DFT results

DFT-LDA predicts that neutral interstitial sulfur (S_i) in ordered Ta0.5Nb0.5MoS4 (No. 25) (24-site supercell, all Δμ = 0 relative to the elemental phases) (remark: doubtful: it includes the strain energy of another functional's geometry) has a formation enthalpy of 1.05 eV.
DFT-LDA gives the (10-10) facet of CsVMo2O8 (cesium vanadium molybdenum oxide) (No. 164) (film thickness 4.9 Å) an EA of 5.13 eV.
HSE06 hybrid DFT gives the (100) facet of Ag5Cu2 intermetallic (No. 12) (film thickness 14.2 Å) a computed energy band gap of 0.00 eV.
HSE06 hybrid DFT gives nickel at the silver position (Ni_Ag) in CsAgF3 (cesium silver fluoride) (No. 12) (site fraction 1/6) (remark: doubtful: the cells may be in different spin or electronic states, so their differences needn't come from the stated change) an electronic DOS in a window of about ±0.4 eV centered on the Fermi energy of 0.159 states/eV per atom.